DFT results

PBEsol run on RuRh (10-11) surface [P-3m1], 9.0 Å slab finished: E_vac − EF = 4.79 eV
LDA run on Y4As3Te [Pmmm], I at the Te position (I_Te), on 1 of 4 sublattice sites finished: DOS within ~0.4 eV of EF = 0.272 states/eV per atom
r2SCAN run on Sn3TeSeS4, 2D slab finished: heat of formation = -0.40 eV/atom
r2SCAN+D3(BJ) run on ordered Pd2ZnSn0.5Ge0.5 [P4/mmm], neutral vacancy on the Pd sublattice (V_Pd), supercell size: 32 atoms finished: DOS within ~0.4 eV of EF = 0.366 states/eV per atom
PBEsol run on LaO, (110) film, about 10 Å thick, with Lu for the outermost La finished: DOS within ~0.2 eV of EF = 0.687 states/eV per atom
PET-MAD-S 1.6 (machine-learned potential) run on K2PtSb2 [Cmcm] finished: bulk modulus = 18 GPa
rVV10 run on Hf2SnS6 [P-31m] (remark: doubtful: the gap is so narrow that the bands may be inverted) finished: electron effective mass m* = 0.49 m_0
LDA run on LaCo2Ga5 [Immm] (remark: doubtful: it includes the strain energy of another functional's geometry) finished: heat of formation = -0.50 eV/atom
SevenNet-l3i5+D3(BJ) (machine-learned potential) run on Zn6SSe2Te3 [Pm], neutral Se self-interstitial (Se_i), 24 atoms per supercell, pure elements as reference finished: formation enthalpy = 1.45 eV
HLE16 run on K2RuF2Cl4 [C2/m] finished: maximum local spin moment = 1.732 Bohr magnetons
HSE06 run on CuZnGaSe3 (0 1 0) surface [Cm], 5.9 Å slab finished: average nearest-neighbor distance = 2.373 Å, vertical distance between the film's topmost and bottommost nuclei = 4.434 Å, minimum interatomic distance = 2.322 Å
PBEsol run on ordered In0.5Al0.5S (1 1 0) surface [C2/m], 10.1 Å slab finished: surface energy per unit area = 0.58 J m⁻²
HISS run on PdNiF6 [R-3], (11-20) surface, 4.9 Å film finished: magnetic moment per atom = 0.25 Bohr magnetons per atom
HSE06 run on chalcopyrite-type zinc germanium phosphide, Cd at the Ge position (Cd_Ge), on 1 of 8 sublattice sites (remark: doubtful: it includes the strain energy of another functional's geometry) finished: energy of substitution = 2.19 eV
LDA run on Be2ZnCd2SSe4 [Cm] finished: electron effective mass m* = 0.14 m_0
HSE06 run on Cu2HgSnSe2Te2 [Fmm2], neutral vacancy on the Cu sublattice (V_Cu), 32 atoms per supercell, pure elements as reference (remark: doubtful: it includes the strain energy of another functional's geometry) finished: formation enthalpy = 1.02 eV